Calculated properties

Mg$_2$TiNi$_2$ (I4/mmm) by r2SCAN meta-GGA => magnetic moment 0.00 μB/atom